When TlBiS2 [R-3m] is calculated with HSE06@PBE, the calculated minimum direct band gap is 0.613 eV. Experimentally, it has a band gap of 0.4 eV.